Computed values

Compound; Space group; Functional; Modulus of elasticity in shear [GPa]; E-modulus [GPa]
CsNdO2; P63/mmc; r2SCAN meta-GGA; 37; 95
ordered Hg0.2Zn0.8S; I-4; r2SCAN+rVV10; 30; 79
Sn23Ge8RuTe32; Cm; r2SCAN+rVV10; 22; 56
Sr4Sn3O10; Pbca; r2SCAN meta-GGA; 71; 182
Ca6PbO8; Fm-3m; r2SCAN meta-GGA; 65; 162
LiAlO2; P41212; r2SCAN meta-GGA; 55; 139
Sc3AsS; Pnma; r2SCAN meta-GGA; 64; 158
Zr2SiAs3; P-4m2; r2SCAN meta-GGA; 58; 150